DFT results

## (1 0 0) Zr2PdSi2 surface [Immm, #71], d_slab = 3.8 Å
HISS results
remark: doubtful: it includes the strain energy of another functional's geometry
surface energy: 2.27 J/m2

## ScMo2Al4 [I4/mmm]
HSE12s results
N(E) within ~0.4 eV of EF: 0.360 states/eV per atom

## InGaSTe [P-3m1, #164], two-dimensional structure, layer number N = 1
r²SCAN+rVV10 results
remark: doubtful
electron affinity: 4.81 eV

## ordered Mg0.125Zn0.875O [Cm, #8], neutral oxygen vacancy (site 3 of 6), 32-atom host supercell
r2SCAN results
avg. 1NN radial relaxation around the defect (+ outward, − inward): -0.133 Å
maximum atomic displacement in the host lattice: 0.250 Å

## LiSr2AgO4 [P4/mmm, #123], neutral oxygen vacancy, relative to the pure elements, supercell of 32 atoms
r2SCAN results
formation enthalpy: 2.18 eV

## In3GaP3As [P3m1, #156], neutral phosphorus vacancy (next to 4 In), 32-atom host supercell
r2SCAN results
avg. 1NN radial relaxation around the defect (+ outward, − inward): -0.207 Å
maximum atomic displacement in the host lattice: 0.650 Å

## La2AgSi3 [P-6m2], (11-20) surface, 4.2 Å film
PBEsol results
N(E) within ~0.2 eV of EF: 0.586 states/eV per atom

## (11-20) Y3Se2 surface [R-3c, #167], d_slab = 13.7 Å
HSE06 results
work function φ: 2.59 eV

## YSc2N3 [Pmmn, #59], carbon atom occupying a nitrogen lattice site (next to 4 Sc and 2 Y), 4.17% C substitution
r2SCAN results
remark: doubtful: the moment doesn't fit the electron count, so bands are partly filled on this k-mesh
calculated energy separation between the highest filled and lowest empty states: 0.000 eV

## Ti5VRh6 [Immm], (001) surface, 6.0 Å film
PBEsol results
work function φ: 4.44 eV

## Mg4RhAg [P4/mmm, #123], lithium atom occupying a silver lattice site, sublattice concentration 1/4
MS-PBEl results
remark: doubtful
N(E) within ~0.4 eV of EF: 0.297 states/eV per atom

## BaAg2SnTe2SSe [P1, #1]
r2SCAN results
E_f: -0.76 eV per atom

## Sc3InGaN5 [R3m, #160], germanium atom occupying an indium lattice site, sublattice concentration 1/4
r2SCAN results
remark: doubtful
ΔE_sub: 0.73 eV

## CsMnCl3 [Pm-3m]
PBEsol results
maximum local spin moment: 4.334 Bohr magnetons

## NaTaN2 [I-42d]
r2SCAN results
E_f: -1.08 eV per atom

## (0 1 0) Rb4IrO4 surface [C2/m, #12], d_slab = 9.7 Å
HSE06 results
electron affinity: 2.43 eV

## Ag3Cu [P-6m2, #187]
SCAN+rVV10 results
remark: doubtful
N(E) within ~0.4 eV of EF: 0.297 states/eV per atom

## (0 1 0) CuCdAlS3 surface [Cm, #8], d_slab = 7.6 Å
BEEF-vdW results
electron affinity: 4.07 eV

## InAl6Sb7 [R3m, #160], silicon atom occupying an antimony lattice site (site 2 of 7), 14.3% Si substitution
HSE06 results
calculated largest energy gap near the Fermi level: 0.889 eV
calculated energy separation between the highest filled and lowest empty states: 0.000 eV

## Ti2V2Mn [I4/mmm, #139]
optB86b-vdW results
N(E) within ~0.2 eV of EF: 1.203 states/eV per atom

## Cd4Hg2SSe5 [R3], neutral Cd vacancy (site 1 of 2), 24-atom cell, from the pure elements
r²SCAN+D3(BJ)-ATM results
formation enthalpy: 3.75 eV

## Nb4Au [C2/m, #12]
PET-MAD-S 1.6 (machine-learned potential) results
E_f: -0.02 eV per atom

## A15 Nb3Ir, manganese atom occupying an iridium lattice site, sublattice concentration 1/8
PBEsol results
N(E) within ~0.4 eV of EF: 0.751 states/eV per atom

## (1 0 1) Lu2Au2Sn surface [P4_2/mnm, #136], d_slab = 10.5 Å
HSE06 results
work function φ: 3.78 eV